First-principles data

## monoclinic La₂CoAg in P2₁/m
PBEsol results
θ_D^el: 156.3 K

## scheelite-type strontium chromate(VI)
PBEsol results
θ_D^el: 383.5 K

## Co4Pt5Cu in Cm
EAM (force field) results
θ_D^el: 248.4 K

## CdSnPAs in I212121
r2SCAN results
θ_D^el: 259.6 K

## orthorhombic NaLi₃S₄ in C222
MACE-MPA-0 (machine-learned potential) results
θ_D^el: 302.3 K

## tetragonal TaRhNi₂ in P4/mmm
PBEsol results
θ_D^el: 443.8 K

## tetragonal Sc₂InAlN₄ in P4/mmm
PBEsol results
θ_D^el: 749.4 K

## tetragonal MgBeSe₂ in I-42d
PBEsol results
θ_D^el: 322.2 K

## tetragonal HfZr₂AuN in P4/mmm
PET-OMat-S (machine-learned potential) results
θ_D^el: 320.7 K

## triclinic Mg₂Hg₄S₂TeSe₃ in P1
r2SCAN results
θ_D^el: 170.7 K

## Mg2GeSiAs4 in I-4
PBEsol results
θ_D^el: 298.2 K

## orthorhombic In₄NPAs₂ in Pmm2
GFN1-xTB (tight binding) results
θ_D^el: 162.1 K

## trigonal Hg₄Mg₈Te₇SSe₄ in P3m1
MACE-MPA-0 (machine-learned potential) results
θ_D^el: 179.0 K

## Li2MnBr2Cl2 in Pmm2
r2SCAN results
θ_D^el: 248.1 K

## monoclinic Sc₃HfO in Cm
r2SCAN results
θ_D^el: 371.7 K

## rhombohedral Sr₂InGa₃O₈ in R-3m
HSE06 results
θ_D^el: 346.6 K

## BeZnTe2 in Pmn21
PBEsol results
θ_D^el: 268.8 K

## orthorhombic In₅PAs₂Sb₂ in Imm2
PET-OMat-S (machine-learned potential) results
θ_D^el: 218.1 K

## Mg2In6Ga in Immm
MACE-MPA-0 (machine-learned potential) results
θ_D^el: 129.9 K

## orthorhombic NaRaAgAs₂ in F222
r2SCAN results
θ_D^el: 225.2 K

## W5Al6 in Cmmm
EAM (force field) results
θ_D^el: 274.6 K

## CdIn2SnAs3P in Cm
r2SCAN results
θ_D^el: 254.4 K

## tetragonal Zr₃PdHg₄ in I4/mmm
r2SCAN results
θ_D^el: 204.6 K

## monoclinic PbCd₃SeS₃ in Cm
HSE06 results
θ_D^el: 162.6 K